{"compound": "PoSe₂", "space_group": "C2/m, monoclinic", "method": "r2SCAN+D3(BJ)", "remark": "doubtful", "CBM effective mass [m_0]": 0.18}
{"compound": "Ge₆SSe₃Te₂", "space_group": "P3m1, trigonal", "system": "biaxially strained by +1% in the (0001) plane", "method": "DFT-PBEsol", "remark": "doubtful: the gap is so narrow that the bands may be inverted", "CBM effective mass [m_0]": 0.12}
{"compound": "Sn₃HfS₆Se₂", "space_group": "P3m1, trigonal", "method": "DFT (LDA)", "CBM effective mass [m_0]": 0.47}
{"compound": "AuBGeS₄", "space_group": "I-4, tetragonal", "method": "vdW-DF-cx", "CBM effective mass [m_0]": 0.28}
{"compound": "BaSr₂O₃ (barium strontium oxide)", "space_group": "C2/c, monoclinic", "method": "r2SCAN+D4", "remark": "doubtful", "CBM effective mass [m_0]": 0.51}
{"compound": "Y₄N₂STe₂", "space_group": "C2/m, monoclinic", "method": "SG4", "CBM effective mass [m_0]": 0.56}
{"compound": "ZnTe (zinc telluride)", "space_group": "Pnma, orthorhombic", "system": "at a pressure of 2 GPa", "lab value": "ZnTe (F-43m) at ambient pressure: electron mass = 0.12 m_e (average weighted mass)", "method": "DFT-PBEsol", "remark": "doubtful", "CBM effective mass [m_0]": 0.17}
{"compound": "CuAuPb₂S₂F₂", "space_group": "P-4m2, tetragonal", "method": "LAK", "CBM effective mass [m_0]": 0.77}
{"compound": "La2Zr2O7", "space_group": "Fd-3m", "system": "+2% biaxial strain in the (001) plane", "method": "DFT-PBEsol", "CBM effective mass [m_0]": 0.93}
{"compound": "La₄PdO₇ (lanthanum palladium oxide)", "space_group": "C2/m, monoclinic", "system": "under uniaxial strain of -1.5% in the [100] direction", "method": "DFT-r2SCAN", "remark": "doubtful", "CBM effective mass [m_0]": 0.48}
{"compound": "Mn₃WO₆ (manganese tungsten oxide)", "space_group": "R-3, rhombohedral", "system": "under uniaxial strain of -0.5% in the [11-20] direction", "method": "DFT-r2SCAN", "remark": "not the ground state; doubtful", "CBM effective mass [m_0]": 1.84}
{"compound": "Lu₈O₈H₇F", "space_group": "R3m, rhombohedral", "system": "at a pressure of 10 GPa", "method": "DFT-r2SCAN", "CBM effective mass [m_0]": 0.85}
{"compound": "Sc₂Se₂S", "space_group": "R3m, rhombohedral", "method": "r2SCAN+rVV10", "CBM effective mass [m_0]": 0.71}
{"compound": "CuScSe₂ (copper scandium selenide)", "space_group": "P3m1, trigonal", "method": "PBEsol+U", "CBM effective mass [m_0]": 0.69}
{"compound": "NaLaCu2I6", "space_group": "R-3", "method": "DFT-HSE06", "remark": "doubtful", "CBM effective mass [m_0]": 1.19}
{"compound": "CdI2-type HfS₂", "system": "under uniaxial strain of +2% in the [0001] direction", "method": "DFT-r2SCAN", "CBM effective mass [m_0]": 0.60}
{"compound": "MgTe₂O₅", "space_group": "C2/c, monoclinic", "method": "DFT-PBEsol", "CBM effective mass [m_0]": 0.59}
{"compound": "C5H7N11O6", "space_group": "P-1", "system": "at 0.5 GPa", "method": "rVV10", "remark": "doubtful", "CBM effective mass [m_0]": 4.01}
{"compound": "Y2C3N6", "space_group": "C2/m", "system": "+1.2% biaxial strain in the (001) plane", "method": "DFT-PBEsol", "CBM effective mass [m_0]": 0.77}
{"compound": "chalcopyrite ZnSiP₂", "system": "biaxially strained by +1.6% in the (001) plane", "lab value": "unstrained ZnSiP2 (I-42d): electron mass = 0.4 m_e (single crystal)", "method": "DFT-PBEsol", "CBM effective mass [m_0]": 0.36}
{"compound": "Mg₂SnO₄ (magnesium tin oxide)", "space_group": "C2/m, monoclinic", "method": "mTASK", "CBM effective mass [m_0]": 0.38}
{"compound": "FeCdRbCsH₆", "space_group": "P3m1, trigonal", "method": "DFT-PBEsol", "CBM effective mass [m_0]": 1.66}
{"compound": "C₆H₁₀N₂O₄", "space_group": "Ibam, orthorhombic", "system": "at a pressure of 2 GPa", "method": "rVV10", "CBM effective mass [m_0]": 3.40}
{"compound": "Sn₂TiS₄Se₂", "space_group": "Cm, monoclinic", "method": "MGGAC", "remark": "doubtful", "CBM effective mass [m_0]": 1.12}
{"compound": "Sr₂CoGa₂O₆ (strontium cobalt gallium oxide)", "space_group": "C2/m, monoclinic", "method": "DFT-r2SCAN", "CBM effective mass [m_0]": 0.39}
{"compound": "CI3F3Si", "space_group": "C2/m", "system": "at 4.5 GPa", "method": "HSE06+D3", "CBM effective mass [m_0]": 0.80}
{"compound": "CBrN", "space_group": "R3m", "method": "DFT (LDA)", "CBM effective mass [m_0]": 1.12}
{"compound": "Mg2HgSSe2", "space_group": "Cmc21", "system": "on the lattice of Cd2HgSSe2", "method": "DFT-PBEsol", "CBM effective mass [m_0]": 0.16}
{"compound": "Na₃TaSe₄ (sodium tantalum selenide)", "space_group": "I-42m, tetragonal", "method": "DFT-PBEsol", "CBM effective mass [m_0]": 0.96}
{"compound": "BaSbAsO₆", "space_group": "P-31m, trigonal", "method": "mBJ", "CBM effective mass [m_0]": 0.80}
{"compound": "C₂₆H₈Br₂F₁₄N₂O₄", "space_group": "P-1, triclinic", "method": "r2SCAN+rVV10", "remark": "doubtful", "CBM effective mass [m_0]": 2.18}
{"compound": "Ba3Ti2O7", "space_group": "Imm2", "system": "-3% biaxial strain in the (010) plane", "method": "rSCAN", "CBM effective mass [m_0]": 0.64}